formula & system & functional & result \\
\hline
gaseous MoEtCl3⁻ & quartet, anion of: trichloro(ethyl)molybdenum & ωB97X-D3(BJ) & Mo partial atomic charge (Hirshfeld) 0.44 e; sum of Hirshfeld atomic charges over the CH2CH3 ligand -0.28 e; lowest Cl Hirshfeld atomic charge -0.41 e; max. Hirshfeld charge on one Cl atom -0.35 e; net Hirshfeld spin population at the Mo site 2.55; Hirshfeld spin population of the C2H5 ligand 0.07 \\
gaseous Mo(C2H4)(CO)5 & name: pentacarbonyl(ethylene)molybdenum & ωB97X-D3(BJ) & Mo partial atomic charge (Hirshfeld) 0.21 e; ethylene ligand charge (Hirshfeld) 0.01 e; Hirshfeld q$_{min}$(CO ligand) -0.08 e; most positive stockholder (Hirshfeld) charge on a single carbon monoxide ligand -0.04 e \\
gaseous MoFCl5⁻ & doublet, anion of: pentachlorofluoromolybdenum & ωB97X-D3(BJ) & Mo partial atomic charge (Hirshfeld) 0.66 e; F partial atomic charge (Hirshfeld) -0.23 e; lowest Cl Hirshfeld atomic charge -0.30 e; max. Hirshfeld charge on one Cl atom -0.24 e; net Hirshfeld spin population at the Mo site 0.79; net Hirshfeld spin population at the F site -0.01 \\
gaseous Mo(CO)3(CNMe)⁺ & doublet, cation of: tricarbonyl(methyl isocyanide)molybdenum & ωB97X-D3(BJ) & Mo partial atomic charge (Hirshfeld) 0.56 e; Hirshfeld q$_{min}$(CO ligand) 0.02 e; most positive stockholder (Hirshfeld) charge on a single carbon monoxide ligand 0.10 e; Hirshfeld charge on the methyl isocyanide ligand 0.31 e; net Hirshfeld spin population at the Mo site 0.75; min. Hirshfeld spin pop., single carbonyl ligand 0.07 \\
gaseous Mo(C6H6)(CO)2⁺ & doublet, cation of: (benzene)dicarbonylmolybdenum & ωB97X-D3(BJ) & Mo partial atomic charge (Hirshfeld) 0.48 e; Hirshfeld charge on the benzene ligand 0.40 e; Hirshfeld charge q(CO) of each carbonyl ligand 0.06 e; net Hirshfeld spin population at the Mo site 0.80; Hirshfeld spin population on the benzene ligand 0.14; spin population per CO ligand (Hirshfeld) 0.03 \\
gaseous MoO2(OMe)2⁺ & doublet, cation of: dimethoxodioxomolybdenum & ωB97X-D3(BJ) & Mo partial atomic charge (Hirshfeld) 1.15 e; least positive Hirshfeld partial charge on a single terminal oxygen at the molybdenum center -0.20 e; highest Hirshfeld charge on a terminal O atom bonded to the central Mo -0.11 e; Hirshfeld fragment charge of each methoxido ligand 0.08 e; net Hirshfeld spin population at the Mo site -0.06; minimum Hirshfeld N$_α$ − N$_β$ for one terminal O on the central Mo 0.15 \\
gaseous MoH2F2⁺ & doublet, rearranged, cation of: difluorodihydridomolybdenum & ωB97X-D3(BJ) & Mo partial atomic charge (Hirshfeld) 1.07 e; Hirshfeld atomic charge of each H 0.08 e; Hirshfeld atomic charge of each F -0.11 e; net Hirshfeld spin population at the Mo site 0.98; Hirshfeld spin population on each H atom 0.01; Hirshfeld spin population on each F atom 0.00 \\
gaseous MoMeF2⁺ & triplet, cation of: difluoro(methyl)molybdenum & ωB97X-D3(BJ) & Mo partial atomic charge (Hirshfeld) 1.15 e; total Hirshfeld charge of the methyl group 0.10 e; Hirshfeld atomic charge of each F -0.12 e; net Hirshfeld spin population at the Mo site 1.86; integrated Hirshfeld spin density on the methyl group 0.10; Hirshfeld spin population on each F atom 0.02 \\